Within r²SCAN+rVV10, the band of the C-H stretch of CH3 bonded to N (the lower in wavenumber of 2 such; 2 modes per cell) at the reacting site after the step SiMe3(NMe2) → SiMe3* + NMe2* on clean Rh(111) surface (1.0 nm² cell) (remark: the product may have lower forms) is found to have a d_avg of the bonds involved in the stretching mode of 1.107 Å and a longitudinal interatomic force constant (Cartesian IFC) of the bond of 25.5 eV/Å². An O atom (bonded to 3 In and 1 Ga; 2.65 Å from the defect) at interstitial H (charge +1; as a hydroxyl; nearest metals Ga at 2.4 Å, In at 2.5 Å, In at 2.8 Å, In at 2.9 Å and In at 3.0 Å) in amorphous In-Ga-Zn-O (In:Ga:Zn = 3:2:1) was studied in r2SCAN meta-GGA (remark: not checked against measurements; a learned potential made the glass; without the cell's charged background, about 0.2 eV higher per unit of positive charge; with the core hole its sign may differ), where its O 1s BE shift (initial state only) vs. mean O BE of the defect-free film equals -0.04 eV and its defect-induced initial-state shift in the O 1s binding energy of the same atom equals 0.08 eV. Within r2SCAN meta-GGA, an O atom (bonded to 2 Ga and 1 Zn; to 2 Ga and 2 Zn without the defect; 2.62 Å from the defect) at an O vacancy (charge +2; the missing O was bonded to 1 In, 1 Ga and 2 Zn; nearest metals Zn at 2.2 Å, Zn at 2.4 Å, Ga at 2.5 Å, In at 2.6 Å and Ga at 3.5 Å) in amorphous form of InGaZnO4 (remark: not checked against measurements; a learned potential made the glass; without the cell's charged background, about 0.2 eV higher per unit of positive charge; with the core hole its sign may differ) is found to have an O 1s BE shift (initial state only) vs. mean O BE of the defect-free film of 0.31 eV and a defect-induced initial-state shift in the O 1s binding energy of the same atom of 0.30 eV. Within binary-encounter-Bethe (BEB) theory on G0W0 levels//ωB97X-D3(BJ), gaseous SnH2(OMe) (name: dihydrido(methoxo)tin) (remark: not checked against measurements) is found to have a total electron-impact ionization cross section at 10 eV of 0.203 Å², a total electron-impact ionization cross section at 12 eV of 0.700 Å², a total electron-impact ionization cross section at 15 eV of 1.91 Å², a total electron-impact ionization cross section at 20 eV of 4.24 Å², a total electron-impact ionization cross section at 30 eV of 7.34 Å² and a total electron-impact ionization cross section at 50 eV of 9.59 Å². Within B3LYP-D4/C-PCM with no outer waters, [Ru(C10H12N2O8)(H2O)]2− in water (octahedral, singlet, ligand bound by 2 amine N and 3 carboxyl O; ligand, in any protonation state: ethylenediaminetetraacetate) is found to have an O–H distance for the bond involving the most positive hydrogen atom of 0.968 Å, a zero-point vibrational energy of 693.8 kJ mol⁻¹ and a ligancy of Ru of 6. SiHCl3* → SiCl3* + H* on Cl-precovered, Si-terminated tetragonal WSi2(112) (8.0 Cl/nm²) (1.24 nm² cell) was studied in harmonic transition-state theory on optB88-vdW//rev-vdW-DF2 (remark: the same calculation in rev-vdW-DF2 missed its lab check on clean surfaces' barriers; the surface itself rearranges; counts from the reactant's rearranged layer; the top may be too high, as its layer is in a higher form than the reactant's; may include a further rebuilding of the surface; may be too fast, as any rise to the separated fragments isn't counted), where its log10(reaction probability per collision from the gas) at 300 °C, site blocking by the layer ignored equals -27.2. Within r2SCAN meta-GGA, a Si dangling bond (backed by two Si and one O) with added F near the interface of Al-doped HfO2/SiO2 on Si(001) (0.5 Å into the Si from interface 4, the lower (001) face of Si against SiO2) (remark: one site in one model; the site was built around H, so may be tight; a lower structure may be missing; not checked against measurements) is found to have a defect binding energy (positive if binding is favorable) relative to F_i placed 6.6 Å inside the Si, with the Fermi energy at the VBM of Si of 3.19 eV, an energy released on capture of an interstitial F atom from 6.6 Å inside the Si with the Fermi level midway between the VBM and CBM of Si of 3.57 eV and a binding energy relative to interstitial F at a depth of 6.6 Å in the Si (positive if bound) with the Fermi level at the Si conduction band minimum of 3.62 eV. Within rev-vdW-DF2//r²SCAN+rVV10, the reaction H2O(g) → O(surface) + H2(g) on bare Nb(110) following oxygen adsorption, 19.6 × 10¹⁴ cm⁻² O added (0.92 nm² cell) (remark: r2SCAN+rVV10 missed its lab check; a rebuilt layer, which a real surface needn't reach) is found to have an average reaction energy from zero to this coverage of -2.17 eV.